{"formula": "SiGeS2Se2", "sg": "P2_1, monoclinic", "xc": "SCAN", "remark": "doubtful: it includes the strain energy of another functional's geometry", "formation energy from the elements [eV atom⁻¹]": -0.48}
{"formula": "NiVBaP2", "sg": "I-4m2, tetragonal", "case": "+0.8% (110) biaxial strain", "xc": "DFT (PBEsol)", "lowest optical phonon frequency at Γ (imaginary shown as negative) [1/cm]": 84.81}
{"formula": "Cu2IrMg", "sg": "P4/mmm, tetragonal", "xc": "DFT (PBEsol)", "N(E) within ~0.2 eV of EF [states/eV per atom]": 0.530, "mean Fermi velocity ⟨vF⟩ [10⁵ m/s]": 5.100, "G_VRH [GPa]": 65.25, "polycrystalline Young's modulus (Hill) [GPa]": 172.8, "C11 [GPa]": 214.7, "C12 [GPa]": 123.4}
{"formula": "Zn2MgGe3As6", "sg": "C2, monoclinic", "xc": "SevenNet-0 (machine-learned potential)", "remark": "without LO-TO splitting", "highest-frequency Γ mode without LO–TO splitting [1/cm]": 273}
{"formula": "Pt3Te2", "sg": "R32, rhombohedral", "xc": "PET-OMat-S (machine-learned potential)", "bulk elastic modulus [GPa]": 108}
{"formula": "BiInCs2I6", "sg": "R-3, rhombohedral", "xc": "PET-MAD-S 1.6+D3(BJ) (machine-learned potential)", "formation energy from the elements [eV atom⁻¹]": -1.29}
{"formula": "wurtzite-stannite copper zinc silicon sulfide", "case": "under an applied pressure of 10 GPa", "xc": "DSH", "calculated bandgap energy [eV]": 3.56, "experiment": "Cu2ZnSiS4 (wurtz-stannite, Pmn21) at ambient pressure: band gap = 3.1 eV (indirect, E parallel to c, extrapolated to 0 K)"}
{"formula": "NaTlSe3", "sg": "Cm", "xc": "DFT (PBEsol)", "remark": "doubtful", "ε∞ (isotropic average)": 15.50, "zero-frequency electronic refractive index (directional average)": 3.937}